Calculated properties

LC-ωPBE-D3(BJ)/SMD//B3LYP-D4 with no outer waters run on the aqueous conversion of [Cd(C2H4NO2)(H2O)4]⁺ (octahedral, singlet, ligand bound by 1 amine N and 1 carboxyl O) to [Cd(C2H4NO2)(H2O)5]⁺ (octahedral, singlet, ligand bound by 1 amine N), balanced by liquid water; ligand, in any protonation state: glycinate (remark: not checked against measurements) finished: change in standard Gibbs free energy at 25 °C = 33.1 kJ mol⁻¹
transition-state theory on optB88-vdW//r2SCAN+rVV10 (no better than guessing on published processes) run on bare Mo(110) vs. amorphous Si3N4 (4.3 nm⁻² NH2, 4.3 nm⁻² NH), initial uptake of Mo(C6H6)2 after the inhibitor bis(dimethylamino)dimethylsilane (100 Pa; a full layer wherever it stays), precursor at 10 Pa (remark: r2SCAN+rVV10 missed its lab check on sticking probabilities; first steps on ideal surfaces, not a film's selectivity; one patch of a glass that a learned potential made; the limits are for a further step that takes 1 s or no time; the slab has a lower form; this approach missed its lab check on selectivity; uptake on Mo(110) may be too high; uptake on Si3N4 may be too low) finished: lower bound on log10(r_uptake on Mo(110) / r_uptake on Si3N4) at 150 °C = -2.0, lower bound on log10(r_uptake on Mo(110) / r_uptake on Si3N4) at 250 °C = -1.6, lower bound on log10(r_uptake on Mo(110) / r_uptake on Si3N4) at 350 °C = -1.3, upper bound on log10 of the uptake-rate ratio, Mo(110) to Si3N4, at 150 °C = 0.5, upper bound on log10 of the uptake-rate ratio, Mo(110) to Si3N4, at 250 °C = 0.3, upper bound on log10 of the uptake-rate ratio, Mo(110) to Si3N4, at 350 °C = 0.2